{"compound": "gaseous dichlorobis(cyclopentadienyl)titanium (TiCp2Cl2)", "system": "C atom (bonded to H, 2 C and Ti; one of 10 alike), single molecule in vacuum", "method": "PBEsol ΔSCF on r²SCAN+rVV10 geometries", "EB(C 1s) (E_vac = 0, calibrated to one experimental line) [eV]": 290.60, "EB(C 1s) − EB(C 1s of C bonded to 4 H in gas-phase CH4) [eV]": -0.24}
{"compound": "gaseous trimethyl(trimethylphosphine)gold (AuMe3(PMe3))", "system": "C atom (bonded to 3 H and Au; one of 3 alike), single molecule in vacuum", "method": "HSE06 ΔSCF on r²SCAN+rVV10 geometries", "remark": "its lab check passed, but lacked some of these elements", "EB(C 1s) (E_vac = 0, calibrated to one experimental line) [eV]": 288.66, "EB(C 1s) − EB(C 1s of C bonded to 4 H in gas-phase CH4) [eV]": -2.18}
{"compound": "1 ML H(fcc)/Ru(0001)", "system": "C atom (in C2H5O; bonded to 2 H, O and C) of reacted MeCHO (turned into C2H5O (with H from the slab, on Ru)), θ = 0.99 nm⁻²", "method": "RPBE ΔSCF on r²SCAN+rVV10 geometries", "remark": "other products may be lower", "BE(C 1s) relative to the Fermi edge with single-line experimental calibration [eV]": 286.04}
{"compound": "non-crystalline SiO2 carrying 4.1 OH per nm² of surface", "system": "C atom (in a molecule with no bond to the surface; bonded to 3 H and N; one of 4 alike) of intact adsorbed Zr(NEtMe)4, θ = 0.69 nm⁻²", "method": "PBEsol ΔSCF on r²SCAN+rVV10 geometries", "remark": "its lab check passed, but had no case like this; one small patch, and a learned potential made the glass; the surface is metastable, as it has a lower form; at best metastable, as a reacted form is lower", "C 1s binding energy (referenced to the vacuum level of the adsorbate-free surface, calibrated to one measured line) [eV]": 290.97}